Calculated properties

cobalt boride Co2B (space group I4/mcm, tetragonal), biaxially strained by -0.8% in the (001) plane; r²SCAN; magnetic moment: 0.9 μB per atom; vs lab value: unstrained Co2B (I4/mcm): saturation moment per atom = 0.507 μB (printed per 3d atom)
V6PdSb (space group Pm-3); r²SCAN (remark: doubtful: two programs disagree under PBEsol); magnetic moment: 0.4 μB per atom